With PET-OMat-S (machine-learned potential), we obtain for MgTlBiCl₆ in P312, trigonal (under biaxial strain of -1.2% in the (11-20) plane) a strain energy of 0.621 meV per atom and an avg. in-plane stress (+ = tension) of -0.253 GPa. Calculations on BaNbP₂O₈ in C2/m, monoclinic with SevenNet-0 (machine-learned potential) yield a volume per atom of 15.1 Å³ per atom. With sX-LDA, we obtain for LiHgBr₃ in C2/m, monoclinic (under biaxial strain of +1% in the (001) plane) a computed direct gap E_g,dir of 2.717 eV. Calculations on Sr2CrNbO6 in C2/m with WC (remark: not the ground state) yield a largest local magnetic moment (spin contribution) of 2.549 μB. With r2SCAN+D3(BJ)+SOC, we obtain for Mg₄Nb₂Pd₃Au₃ in I4/mmm, tetragonal a density of states within about 0.4 eV of the Fermi energy of 0.487 states/eV per atom. Calculations on VCrSe₄ in P2/m, monoclinic with PBEsol+DMFT yield a maximum PM-phase persistent d-shell moment of 2.851 μB and a largest instantaneous d-shell magnetic moment of 3.168 μB. Calculations on YScAlN₃ in P3m1, trigonal (uniaxial [0001] strain of -1%) with PBEsol yield a strain energy of 1.413 meV per atom and an applied uniaxial stress (σ > 0 for tension) of -3.889 GPa. Calculations on Fe2Co3Ge in P-3m1 (-3% uniaxial strain along [0001], other dimensions held) with PBEsol yield a total magnetic moment per atom of 1.58 μB/atom. Calculations on CoPd₂Ni in P4/mmm, tetragonal with SevenNet-l3i5 (machine-learned potential) yield a ΔE_f of 0.05 eV atom⁻¹. Calculations on Rb₂PbZnF₆ in Fm-3m, cubic with PBEsol yield a static ε_r of 19.1. Calculations on Ni5AuSn6 in R-3 (-2.25% biaxial strain in the (0001) plane, other dimensions held) with SevenNet-l3i5 (machine-learned potential) yield a strain energy of 15.23 meV per atom and an avg. in-plane stress (+ = tension) of -6.290 GPa. With MACE-MPA-0 (machine-learned potential), we obtain for In₃SbSe₂ in I4/mmm, tetragonal (uniaxial [110] strain of +1.6%) (remark: without LO-TO splitting) a highest optical phonon frequency at Γ of 129 cm-1. With r2SCAN+D3(BJ), we obtain for Ta2WVS8 in Pmm2 a computed bandgap of 0.00 eV. With PBEsol+DMFT, we obtain for VSi2 in Fddd a maximum PM-phase persistent d-shell moment of 0.174 μB, a largest instantaneous d-shell magnetic moment of 1.832 μB and a quasiparticle mass renormalization of 1.194. With rVV10, we obtain for Be₃ZnAt₈ in C2, monoclinic an ω_max(Γ) of the simulation cell of 410.3 cm-1 and a mixing enthalpy with respect to Ibam BeAt₂ and Ibam ZnAt₂ of 5.165 meV per atom. Calculations on La₂Ru₂Zn in Immm, orthorhombic with r²SCAN yield a volume per atom of 21.4 Å³ per atom. With HSE06, we obtain for RuSi in C2/m, monoclinic a density of states within about 0.2 eV of the Fermi energy of 0.538 states/eV per atom and a mean Fermi velocity ⟨v_F⟩ of 4.333 10⁵ m/s. With MACE-MPA-0+D3(BJ) (machine-learned potential), we obtain for HfSnPt₂Se₈ in P2/m, monoclinic a G_Hill of 19.93 GPa, an E_VRH of 52.38 GPa and a Poisson's ratio (Hill) of 0.314. With HSEsol, we obtain for Ni₂AgCuIn₂ in P3m1, trigonal (under biaxial strain of -1% in the (11-20) plane) a computed bandgap of 0.00 eV. With HSE06, we obtain for RbNaZn₂P₂ in P-3m1, trigonal a computed direct gap E_g,dir of 1.659 eV. Calculations on Cs4ZnP2 in R-3m with mTASK yield a computed bandgap of 3.23 eV. With PBEsol, we obtain for Ba2WMoO8 in I-4 a B_0 of 63 GPa. Calculations on Ir3S8 in R-3 with PBEsol yield a B_0 of 122 GPa. With r²SCAN, we obtain for HfSn₂O₆ in P-31m, trigonal a minimum optical phonon frequency ω_min at the Γ point (imaginary modes negative) of 104.8 cm-1, a mean clamped-ion dielectric constant of 4.209 and a n_avg (long-wavelength limit, mean over directions) of 2.052.